Calculated properties

BaNi2Ge2 in I4/mmm, r2SCAN lattice parameters and atomic positions by PBEsol + Boltzmann transport with a constant mean free path (remark: not checked against measurements) -> three-axis-averaged transverse orbital Δρ/ρ(0) at Bℓ = 100 T nm (ℓ the mean free path) 1.1 %, three-axis-averaged transverse orbital Δρ/ρ(0) at Bℓ = 1000 T nm (ℓ the mean free path) 29 %, orbital contribution to the longitudinal magnetoresistance at Bλ = 100 T nm, averaged over x, y and z 0.47 %, orbital contribution to the longitudinal magnetoresistance at Bλ = 1000 T nm, averaged over x, y and z 7.4 %
bare NiSi(010) surface, indexed in Pnma with b as the shortest axis, HfCl4 adsorbed on a full inhibitor layer of aniline (bound by aniline → C6H6N* + H*; 2.7 per nm²), less one molecule per cell,, 1.13 nm² supercell by r²SCAN+rVV10 (remark: the slab has a lower form) -> closest Cl···Ni contact, Cl of the molecule to Ni of the surface 2.44 Å, closest Hf···Si contact, Hf of the molecule to Si of the surface 2.70 Å, height of the precursor Hf atom above the topmost heavy atom of the undisturbed layer -2.0 Å, net Bader charge on the adsorbed molecule -0.38 e
Co adatom on free-standing monolayer 2H-MoSe2 by HSE (remark: such sites, shapes and spins missed their lab check) -> Bader net charge on cobalt in charge state 0 0.44 e, nearest-neighbour Co–Se distance in charge state -1 2.34 Å, out-of-plane height of Co above the monolayer's outer atomic plane in the -1 charge state 1.27 Å, Bader net charge on cobalt in charge state -1 0.40 e
baddeleyite-type HfO2, Ce atom occupying a Hf lattice site by r²SCAN -> nearest-neighbour Ce–O distance, charge state -1 2.23 Å, Ce off-site displacement, q = -1 0.08 Å
charge-compensated Gd/Ga co-doped polar orthorhombic ZrO2 (Pca2_1) with Gd on 3.12% and Ga on 3.12% of cation sites and vacancies on 1.56% of O sites, 0 GPa, Zr30GdGaO63 quasirandom supercell, single configuration, single domain, 1-axis on the long axis, 3-axis on the polarization vector as defined from cubic fluorite by HSE (remark: not checked against measurements) -> piezoelectric coefficient e33 -1.04 C m⁻², piezoelectric coefficient e31 -1.48 C m⁻², piezoelectric coefficient e32 -1.53 C m⁻², piezoelectric coefficient e15 -0.17 C m⁻², piezoelectric coefficient e24 0.74 C m⁻²
gaseous GaMe2(acac), name: (acetylacetonato)dimethylgallium by binary-encounter-Bethe (BEB) theory on Hartree-Fock orbitals with an ωB97M-V threshold (remark: not checked against measurements) -> total EI cross section (10 eV) 0.238 Å², total EI cross section (12 eV) 0.796 Å², total EI cross section (15 eV) 2.30 Å², total EI cross section (20 eV) 6.74 Å², total EI cross section (30 eV) 13.8 Å², total EI cross section (50 eV) 20.2 Å²
α-quartz SiO2 in P3221, Cr atom occupying a Si lattice site, charge -1, spin 3/2, about C2 symmetry, nucleus: O with 1 Si at 1.58 Å and 1 Cr at 1.83 Å, 1.83 Å from the atom with the most spin, mean of 2 alike by DD-PBE0 on HSE06 geometries -> a_iso(¹⁷O) 1.98 MHz, axial component of the ¹⁷O hyperfine tensor, (A∥ − A_iso)/2 1.72 MHz, ¹⁷O nuclear quadrupole coupling e²Qq/h -4.05 MHz, ∫(ρ↑ − ρ↓) dV over the atom's Voronoi cell 0.041 electrons
bare (0001) face of ruthenium, reaction AlMe2(OiPr) → AlMe(OiPr)* + Me* (AlMe2(OiPr) = isopropoxodimethylaluminium) at a full inhibitor layer of (dimethylamino)trimethylsilane (bound by SiMe3(NMe2) → SiC5H14N* + ½ H2; 1.9 per nm²), 1.57 nm² supercell by optB88-vdW//r²SCAN+rVV10 (remark: not checked against measurements; the inhibitors move aside, over an unknown barrier; the top may be a constrained point on the way into the layer) -> energy of the transition state with respect to the separated reactants -0.07 eV
gaseous YCl2(AsH3), name: (arsine)dichloroyttrium by ωB97M-V//ωB97X-D3(BJ) (remark: not checked against measurements) -> first adiabatic ionization energy 5.58 eV
ZnSe in F-43m, 1/6[11-2](111) slip, glide set, 2% biaxial tensile strain in the slip plane by PBEsol on r²SCAN geometries (remark: not checked against measurements) -> unstable stacking-fault energy, relaxed only along the normal 679 mJ/m², γ-surface energy at the full slip vector, atoms relaxed only perpendicular to the slip plane 24.2 mJ/m²
gaseous WCl5(SMe)⁺, doublet, rearranged, cation of: pentachloro(methanethiolato)tungsten by ωB97X-D3(BJ) -> shortest W–Cl interatomic distance 2.180 Å, distance between the tungsten and sulfur atoms 2.546 Å
C14 Laves phase CsNa2 in P63/mmc, r2SCAN structure by HSE -> mean Fermi velocity v_F 6.12 ×10⁵ m/s
cubic SrTiO3, P atom occupying an O lattice site, at the chemical-potential limit giving the lowest formation energy, Δμ(P) = -0.27 eV, Δμ(O) = -4.2 eV (elemental references) by r²SCAN with HSE06 band edges (remark: an unsure finite-size correction; not checked against measurements) -> formation energy E_f of the defect with charge +5 for a Fermi level at the top of the valence band -9.18 eV
NH2- and H-covered AlN(10-10), each outermost Al bearing one NH2 and each outermost N one H, reaction N-AlMe(OiPr)* + H → N-Al(OiPr)* + CH4 (ligand's removal by a hydrogen atom; following N-H* + AlMe2(OiPr) → N-AlMe(OiPr)* + CH4; the grafted Al is bonded to one N and one NH2 of the surface), 0.93 nm² surface cell by transition-state theory on rev-vdW-DF2//r²SCAN+rVV10 (remark: not checked against measurements) -> log k (base 10, s⁻¹) referenced to the adsorbed state, T = 300 °C 5.5, log k (base 10, s⁻¹) referenced to the adsorbed state, T = 400 °C 6.6
intact Si–Si bond close to the SiO2/Si(001) interface, 0.2 Å into the amorphous SiO2 from interface 2, total charge 0, reaction: Si-Si + H2O → Si-OH + H-Si by r²SCAN+rVV10 + transition-state theory with a kT/h prefactor (remark: one path at one site in one model; the bonds that change differ from those named; an end point may not be fully relaxed; not checked against measurements) -> log10(k_f/s⁻¹) with zero-point energy correction at 125 °C -13.2, log10(k_f/s⁻¹) with zero-point energy correction at 400 °C -2.3, log10 k_−1 (k_−1 in s⁻¹, reverse step, ZPE-corrected) at 125 °C -9.6, log10 k_−1 (k_−1 in s⁻¹, reverse step, ZPE-corrected) at 400 °C -0.2
(110) surface of MgF2, ligand transfer F* + HCl → Cl* + HF, which hands Cl to a top Mg atom (originally bonded to 5 F), 1.58 nm² surface cell by ωB97M-V//r²SCAN+rVV10 (remark: not checked against measurements; the ligand ends on another atom) -> ΔE (separated reactants → separated products) 0.32 eV
the gas-phase ligand exchange TiF4 + Al(C2H5)3 → Ti(C2H5)F3 + Al(C2H5)2F by transition-state theory with Eckart tunneling on ωB97M-V//ωB97X-D3(BJ) (remark: not checked against measurements; overstated, as the saddle lies below the reactants) -> log10 per-collision reaction probability (HPL, 100 °C) 0.0, log10 per-collision reaction probability (HPL, 200 °C) -0.1, log10 per-collision reaction probability (HPL, 300 °C) -0.7, log10 per-collision reaction probability (HPL, 400 °C) -1.3
α-PdCl2 (110) surface, 1.55 nm² surface cell by HSE06-D3(BJ)//r²SCAN+rVV10 -> VBM position of the slab on the absolute vacuum scale -7.51 eV, E_CBM − E_vac of the slab -4.96 eV
previously adsorbate-free (10-10) face of GaN loaded with 6.1 HF per square nanometer, removal of one surface atom as GaF3(g), 0.99 nm² surface cell by HSE06//r²SCAN+rVV10 (remark: not checked against measurements; an upper bound) -> ΔE_rem (minimum over sites found, any ligands supplied by the surface) 6.49 eV
gaseous InCl2(OEt), name: dichloro(ethoxo)indium by ωB97M-V without VV10//ωB97X-D3(BJ) (remark: not checked against measurements) -> mean static electronic polarizability volume α′ 13.6 Å^3
bare TiN(100) surface, reaction RuCp2 → C10H9Ru* + H* (by C-H scission, on the surface's metal atoms; RuCp2 = bis(cyclopentadienyl)ruthenium) at a full inhibitor layer of butylphosphonic acid (bound by BuPO3H2 → PC4H10O3* + ½ H2; 5.6 per nm²), 1.78 nm² supercell by rev-vdW-DF2//r²SCAN+rVV10 (remark: not checked against measurements; a surface atom is drawn up, over an unknown barrier; from a constrained structure, not a true saddle; its electronic state is in doubt) -> energy of the transition state with respect to the separated reactants 10.71 eV, barrier height measured from the adsorbed state 11.10 eV, shift of the transition-state energy by the inhibitor, inhibited less uninhibited surface, each at its best site 9.88 eV
cubic BAs in F-43m, Fe atom occupying a B lattice site, 1 × 10²⁰ cm⁻³ neutral defects, each with 1 unpaired spin, at 300 K within the RTA by PBEsol (partly with r²SCAN force constants) + T-matrix and Boltzmann transport (remark: the same calculation in r2SCAN missed its lab check; leaves out scattering by the defect's spin or reorientation; rough, as its spin state depends on the k-points) -> phonon frequency at 50% thermal conductivity accumulation 5.2 THz, Λ_ph at 50% cumulative κ_ph 79 nm
Al-O bond breaking by H3PO4(aq) in Al2O3 modeled as an Al(OH)F(H2O)-OAl(OH)2(H2O) cluster, 3 added explicit waters, c(etchant) = 1 mol/L, via initial addition of the new group to the metal by LC-ωPBE-D3(BJ)/SMD//B3LYP-D4 (remark: this method missed its lab check; the metal has fewer neighbors than in many solids, so may react far more easily than its film; the metal may hold too few waters; ωB97M-V's barriers on metals are below measured ones; forms with a further bridge, which can be much lower, were left out) -> Gibbs energy of activation at 25 °C taken as the largest increase from the reactants or any preceding minimum 45.0 kJ/mol, base-10 logarithm of the per-bond Eyring rate in s⁻¹ at 25 °C and an etchant concentration of 1 mol L⁻¹ 4.9
EtOH adsorbed on a free monolayer of h-BN, coverage 0.74 per nm², intact by r²SCAN+rVV10 -> energy cost of deforming the surface to its adsorbed geometry 0.01 eV, adsorbate strain energy (distortion/interaction analysis) 0.00 eV, E_int between the deformed adsorbate and surface -0.29 eV, nonlocal dispersion contribution to the adsorption energy -0.16 eV
H-transfer step from adsorbed AlHI to the Cu(111) surface, AlHI* → AlI* + H* by harmonic transition-state theory on RPBE//rev-vdW-DF2 (remark: an adsorbate has partly split) -> 200 °C forward rate constant, log10(k/s⁻¹) 13.0, 300 °C forward rate constant, log10(k/s⁻¹) 13.0, 400 °C forward rate constant, log10(k/s⁻¹) 13.0
otherwise H-covered Si(001)-2×1, reaction Si2H6(g) → SiH3* + SiH3* (dissociative adsorption) at the two atoms of one dimer (bare Ge and bare Ge), 2.36 nm² cell by r²SCAN+rVV10 -> length of the shorter of the two newly formed Si–Ge bonds in the product 2.37 Å, d(Si–Ge) in the product (longer of the two new bonds) 2.37 Å
amorphous In-Zn oxide (In:Zn = 5:1), O atom (bonded to 3 In at 2.08 to 2.17 Å), defect-free, quenched sample 1 by LAK on r²SCAN geometries (remark: such values missed their lab check; a learned potential made the glass) -> oxygen-17 quadrupolar coupling C_Q 3.41 MHz
the reaction N2H4* + O* → NH2NH* + OH* on Mo(111) by rev-vdW-DF2 (remark: this method missed its lab check) -> E_TS − E_IS, with the reactants adsorbed separately as the initial state 0.10 eV
Si, Te–vacancy pair (Te(Si)–V(Si)), charge +1, spin 1/2, about Cs symmetry, nucleus: Si with 4 Si at 2.35 to 2.36 Å, 5.9 Å from the atom with the most spin by DD-PBE0 on HSE06 geometries (remark: the isotropic part lacks core polarization) -> ²⁹Si isotropic hyperfine coupling constant -10.3 MHz, axial component b of the ²⁹Si hyperfine tensor (A∥ = a + 2b) -1.87 MHz
gas-phase reaction HF + Si(OH)(OSiH3)3 → H2O + SiF(OSiH3)3, second reactant: a molecular model of a lone silanol; surface modeled: silica by transition-state theory with Eckart tunneling on CCSD(T)//ωB97X-D3(BJ) (remark: not checked against measurements) -> log10(k_∞/cm³ molecule⁻¹ s⁻¹) at 100 °C -26.0, log10(k_∞/cm³ molecule⁻¹ s⁻¹) at 200 °C -23.6, log10(k_∞/cm³ molecule⁻¹ s⁻¹) at 300 °C -21.9, log10(k_∞/cm³ molecule⁻¹ s⁻¹) at 400 °C -20.7
gaseous CrO2I2 by PBE0-D3(BJ) -> molecular dipole 1.58 D, HOMO energy, E_HOMO -8.12 eV, calculated HOMO-LUMO separation 3.33 eV, ZPE correction to the electronic energy 23.5 kJ/mol, standard-state entropy at 298 K 364 J/(mol K), harmonic frequency of the mode with the highest IR intensity 1123 cm^-1
O-deficient, N-doped tetragonal ZrO2 (P42/nmc) with 6.25% N on anion sites and 3.12% compensating vacancies on O sites, fully relaxed Zr32O58N4 supercell by DFT-LDA (remark: the same calculation in r2SCAN+rVV10 missed its lab check) -> mean static dielectric constant at fixed strain 37.5, smallest principal value of ε_r^S (static) 23.5, intermediate principal component of the static permittivity tensor (clamped) 41.2, highest principal component of the static clamped-strain permittivity 47.7